Relaxed structures from a DFT study of octafluorocyclobutane adsorbed on Ge(100)-(2×1), with one OH and one H on each dimer, and every OH on the same side of the row

They can include metastable forms and reference structures, such as a clean host or a free molecule. Learned potentials proposed many of the starting structures, and made any amorphous part.

A slab (C4F8Ge56H24O4), relaxed in r2SCAN+rVV10 with the first 32 atoms held:
96
Lattice="11.3135 0 0 0 11.3135 0 0 0 32" pbc="T T F"
H 3.679 0.85 5.012
H 9.329 0.845 5
H 4.81 1.982 5.005
H 10.466 1.981 5.005
H 0.845 3.673 5
H 6.507 3.678 5.011
H 1.98 4.81 5.005
H 7.639 4.811 5.005
H 3.673 6.502 5
H 9.335 6.507 5.012
H 4.809 7.638 5.005
H 10.467 7.639 5.005
H 0.85 9.335 5.012
H 6.502 9.33 5
H 1.982 10.467 5.005
H 7.637 10.466 5.005
Ge 2.828 0 5.94
Ge 8.485 0 5.94
Ge 0 2.828 5.94
Ge 5.657 2.828 5.94
Ge 2.828 5.657 5.94
Ge 8.485 5.657 5.94
Ge 0 8.485 5.94
Ge 5.657 8.485 5.94
Ge 1.414 1.414 7.354
Ge 7.071 1.414 7.354
Ge 4.243 4.243 7.354
Ge 9.899 4.243 7.354
Ge 1.414 7.071 7.354
Ge 7.071 7.071 7.354
Ge 4.243 9.899 7.354
Ge 9.899 9.899 7.354
Ge 11.293 0.023 8.76
Ge 2.805 2.848 8.761
Ge 8.511 2.818 8.76
Ge 0.009 5.632 8.76
Ge 5.638 5.68 8.762
Ge 2.858 8.472 8.759
Ge 8.462 8.504 8.763
Ge 5.671 11.283 8.758
Ge 4.231 1.398 10.086
Ge 7.088 4.262 10.095
Ge 9.883 7.058 10.099
Ge 1.43 9.913 10.088
Ge 9.903 1.422 10.247
Ge 1.4 4.236 10.247
Ge 4.252 7.08 10.251
Ge 7.058 9.887 10.253
Ge 5.695 2.79 11.407
Ge 0.036 8.455 11.415
Ge 2.814 0.017 11.498
Ge 8.46 5.684 11.52
Ge 8.479 0 11.676
Ge 11.306 2.83 11.729
Ge 2.823 5.659 11.672
Ge 5.657 8.482 11.745
Ge 4.335 4.151 12.882
Ge 9.994 9.817 12.898
Ge 7.01 1.478 13.006
Ge 9.812 4.316 13.031
Ge 1.358 7.137 13.005
Ge 4.158 9.974 13.029
Ge 1.463 1.356 13.082
Ge 7.121 7.018 13.133
Ge 3.422 2.335 14.215
Ge 9.109 7.998 14.245
Ge 5.151 0.515 14.271
Ge 7.959 3.333 14.289
Ge 6.132 5.059 14.255
Ge 10.82 6.164 14.271
Ge 2.3 8.998 14.281
Ge 0.49 10.742 14.252
H 5.511 0.183 15.727
H 8.312 2.95 15.734
H 11.185 5.83 15.727
H 2.647 8.623 15.729
O 3.233 3.122 15.839
O 5.461 5.341 15.899
O 9.025 8.789 15.874
O 11.233 11.129 15.905
H 4.735 4.718 16.059
F 5.837 8.153 16.091
H 10.527 10.507 16.14
H 2.867 2.532 16.507
H 8.966 8.144 16.587
F 7.657 6.488 17.191
C 5.601 7.833 17.367
F 4.338 7.445 17.532
F 6.567 10.043 17.789
C 6.659 6.86 18.014
C 6.035 8.967 18.373
F 6.141 5.801 18.625
F 8.364 8.401 18.839
C 7.095 7.999 19.01
F 5.068 9.335 19.219
F 6.878 7.715 20.294

A slab (C4F8Ge56H24O4), relaxed in r2SCAN+rVV10 with the first 32 atoms held:
96
Lattice="11.3135 0 0 0 11.3135 0 0 0 32" pbc="T T F"
H 3.679 0.85 5.012
H 9.329 0.845 5
H 4.81 1.982 5.005
H 10.466 1.981 5.005
H 0.845 3.673 5
H 6.507 3.678 5.011
H 1.98 4.81 5.005
H 7.639 4.811 5.005
H 3.673 6.502 5
H 9.335 6.507 5.012
H 4.809 7.638 5.005
H 10.467 7.639 5.005
H 0.85 9.335 5.012
H 6.502 9.33 5
H 1.982 10.467 5.005
H 7.637 10.466 5.005
Ge 2.828 0 5.94
Ge 8.485 0 5.94
Ge 0 2.828 5.94
Ge 5.657 2.828 5.94
Ge 2.828 5.657 5.94
Ge 8.485 5.657 5.94
Ge 0 8.485 5.94
Ge 5.657 8.485 5.94
Ge 1.414 1.414 7.354
Ge 7.071 1.414 7.354
Ge 4.243 4.243 7.354
Ge 9.899 4.243 7.354
Ge 1.414 7.071 7.354
Ge 7.071 7.071 7.354
Ge 4.243 9.899 7.354
Ge 9.899 9.899 7.354
Ge 11.291 0.02 8.759
Ge 8.496 2.805 8.761
Ge 2.809 2.853 8.76
Ge 0.026 5.644 8.761
Ge 5.634 5.675 8.761
Ge 2.843 8.455 8.758
Ge 8.468 8.507 8.761
Ge 5.684 11.3 8.759
Ge 4.259 1.432 10.09
Ge 7.058 4.235 10.098
Ge 9.913 7.085 10.097
Ge 1.405 9.886 10.086
Ge 9.893 1.411 10.246
Ge 7.079 9.905 10.248
Ge 1.42 4.25 10.252
Ge 4.23 7.056 10.25
Ge 8.514 5.632 11.429
Ge 2.862 11.285 11.409
Ge 5.64 2.847 11.506
Ge 11.308 8.501 11.498
Ge 8.488 0.004 11.721
Ge 11.309 2.832 11.684
Ge 2.824 5.651 11.74
Ge 5.654 8.479 11.672
Ge 1.509 1.326 12.905
Ge 7.154 6.989 12.924
Ge 7 1.49 13.021
Ge 9.837 4.311 13.013
Ge 1.334 7.144 13.036
Ge 4.185 9.96 12.985
Ge 4.293 4.176 13.105
Ge 9.959 9.847 13.073
Ge 6.245 5.16 14.247
Ge 8.978 7.932 14.245
Ge 0.602 10.812 14.227
Ge 5.155 0.486 14.263
Ge 3.342 2.214 14.251
Ge 7.983 3.342 14.281
Ge 10.774 6.182 14.277
Ge 2.34 8.999 14.266
H 5.5 0.107 15.711
H 8.355 2.992 15.731
H 11.082 5.833 15.736
H 2.736 8.679 15.714
O 0.419 0.261 15.861
O 2.774 2.475 15.938
O 6.035 5.916 15.874
O 8.456 8.361 15.907
F 2.538 5.292 16.033
H 2.071 1.834 16.129
H 7.761 7.753 16.197
H 5.627 5.323 16.514
H 0.031 10.981 16.513
F 0.531 3.819 17.14
C 2.629 5.057 17.341
F 1.493 7.196 17.541
F 3.875 4.67 17.658
C 1.527 4.125 17.976
C 2.131 6.248 18.242
F 1.987 3.028 18.574
F 11.175 5.649 18.941
C 1.142 5.277 18.978
F 3.066 6.802 19.014
F 1.51 5.017 20.237

A slab (C4F8Ge56H24O4), relaxed in r2SCAN+rVV10 with the first 32 atoms held:
96
Lattice="11.3135 0 0 0 11.3135 0 0 0 32" pbc="T T F"
H 3.679 0.85 5.012
H 9.329 0.845 5
H 4.81 1.982 5.005
H 10.466 1.981 5.005
H 0.845 3.673 5
H 6.507 3.678 5.011
H 1.98 4.81 5.005
H 7.639 4.811 5.005
H 3.673 6.502 5
H 9.335 6.507 5.012
H 4.809 7.638 5.005
H 10.467 7.639 5.005
H 0.85 9.335 5.012
H 6.502 9.33 5
H 1.982 10.467 5.005
H 7.637 10.466 5.005
Ge 2.828 0 5.94
Ge 8.485 0 5.94
Ge 0 2.828 5.94
Ge 5.657 2.828 5.94
Ge 2.828 5.657 5.94
Ge 8.485 5.657 5.94
Ge 0 8.485 5.94
Ge 5.657 8.485 5.94
Ge 1.414 1.414 7.354
Ge 7.071 1.414 7.354
Ge 4.243 4.243 7.354
Ge 9.899 4.243 7.354
Ge 1.414 7.071 7.354
Ge 7.071 7.071 7.354
Ge 4.243 9.899 7.354
Ge 9.899 9.899 7.354
Ge 11.294 0.023 8.76
Ge 2.805 2.848 8.761
Ge 8.511 2.819 8.76
Ge 0.009 5.632 8.761
Ge 5.638 5.68 8.762
Ge 2.858 8.472 8.759
Ge 8.462 8.504 8.763
Ge 5.67 11.283 8.758
Ge 4.232 1.399 10.087
Ge 7.089 4.263 10.096
Ge 9.883 7.059 10.099
Ge 1.431 9.914 10.088
Ge 9.903 1.423 10.247
Ge 1.401 4.236 10.247
Ge 4.253 7.081 10.252
Ge 7.058 9.887 10.253
Ge 5.696 2.791 11.408
Ge 0.038 8.456 11.414
Ge 2.815 0.017 11.498
Ge 8.46 5.685 11.52
Ge 8.479 0.001 11.676
Ge 11.306 2.831 11.728
Ge 2.824 5.659 11.672
Ge 5.657 8.482 11.745
Ge 4.335 4.152 12.883
Ge 9.995 9.818 12.896
Ge 7.011 1.478 13.007
Ge 9.813 4.316 13.031
Ge 1.359 7.138 13.004
Ge 4.159 9.975 13.03
Ge 1.463 1.356 13.081
Ge 7.121 7.019 13.133
Ge 3.42 2.335 14.215
Ge 9.11 8 14.243
Ge 5.151 0.516 14.272
Ge 7.96 3.333 14.289
Ge 6.132 5.06 14.257
Ge 10.821 6.165 14.27
Ge 2.301 8.998 14.281
Ge 0.491 10.742 14.251
H 5.511 0.184 15.728
H 8.314 2.951 15.734
H 11.186 5.832 15.727
H 2.649 8.624 15.729
O 3.228 3.122 15.838
O 5.466 5.346 15.902
O 9.031 8.796 15.869
O 11.234 11.13 15.904
H 4.74 4.723 16.066
F 5.842 8.166 16.105
H 10.524 10.511 16.137
H 2.85 2.536 16.502
H 8.973 8.154 16.584
F 7.665 6.489 17.183
C 5.611 7.837 17.381
F 4.35 7.445 17.547
F 6.564 10.051 17.814
C 6.676 6.862 18.015
C 6.048 8.965 18.393
F 6.162 5.803 18.63
F 8.386 8.408 18.818
C 7.121 7.999 19.009
F 5.087 9.315 19.253
F 6.928 7.709 20.296

A slab (C4F8Ge56H24O4), relaxed in r2SCAN+rVV10 with the first 32 atoms held:
96
Lattice="11.3135 0 0 0 11.3135 0 0 0 32" pbc="T T F"
H 3.679 0.85 5.012
H 9.329 0.845 5
H 4.81 1.982 5.005
H 10.466 1.981 5.005
H 0.845 3.673 5
H 6.507 3.678 5.011
H 1.98 4.81 5.005
H 7.639 4.811 5.005
H 3.673 6.502 5
H 9.335 6.507 5.012
H 4.809 7.638 5.005
H 10.467 7.639 5.005
H 0.85 9.335 5.012
H 6.502 9.33 5
H 1.982 10.467 5.005
H 7.637 10.466 5.005
Ge 2.828 0 5.94
Ge 8.485 0 5.94
Ge 0 2.828 5.94
Ge 5.657 2.828 5.94
Ge 2.828 5.657 5.94
Ge 8.485 5.657 5.94
Ge 0 8.485 5.94
Ge 5.657 8.485 5.94
Ge 1.414 1.414 7.354
Ge 7.071 1.414 7.354
Ge 4.243 4.243 7.354
Ge 9.899 4.243 7.354
Ge 1.414 7.071 7.354
Ge 7.071 7.071 7.354
Ge 4.243 9.899 7.354
Ge 9.899 9.899 7.354
Ge 11.29 0.02 8.76
Ge 8.495 2.804 8.761
Ge 2.809 2.852 8.761
Ge 0.028 5.643 8.759
Ge 5.635 5.675 8.762
Ge 2.843 8.456 8.758
Ge 8.465 8.508 8.761
Ge 5.683 11.303 8.76
Ge 4.259 1.433 10.095
Ge 7.058 4.232 10.098
Ge 9.915 7.085 10.089
Ge 1.404 9.886 10.087
Ge 9.887 1.407 10.248
Ge 7.075 9.908 10.249
Ge 1.421 4.25 10.25
Ge 4.232 7.06 10.251
Ge 8.522 5.629 11.419
Ge 2.864 11.28 11.412
Ge 5.637 2.852 11.513
Ge 11.301 8.502 11.495
Ge 8.479 0.004 11.73
Ge 11.307 2.831 11.677
Ge 2.827 5.654 11.736
Ge 5.653 8.485 11.677
Ge 1.504 1.324 12.895
Ge 7.167 6.99 12.905
Ge 6.989 1.492 13.034
Ge 9.839 4.308 13.009
Ge 1.332 7.147 13.026
Ge 4.182 9.962 13.002
Ge 4.292 4.188 13.113
Ge 9.952 9.839 13.079
Ge 6.26 5.175 14.24
Ge 0.591 10.817 14.221
Ge 5.135 0.499 14.281
Ge 3.315 2.234 14.251
Ge 7.983 3.346 14.281
Ge 10.793 6.166 14.282
Ge 8.983 7.913 14.254
Ge 2.326 8.999 14.272
H 5.487 0.111 15.725
H 8.355 3.007 15.734
H 11.154 5.788 15.727
H 2.692 8.66 15.726
O 0.387 0.281 15.846
O 2.69 2.554 15.908
O 6.103 5.98 15.852
O 8.426 8.318 15.909
H 1.943 1.963 16.087
H 7.717 7.708 16.161
H 5.813 5.375 16.542
H 11.306 11.007 16.499
F 5.288 3.057 16.755
F 3.527 4.912 17.546
C 4.751 2.877 17.973
F 4.461 1.593 18.172
C 3.579 3.851 18.366
F 2.377 3.321 18.538
F 6.507 4.378 18.653
C 5.619 3.487 19.133
C 4.343 4.198 19.697
F 6.226 2.622 19.938
F 4.472 5.493 19.979
F 3.833 3.543 20.748
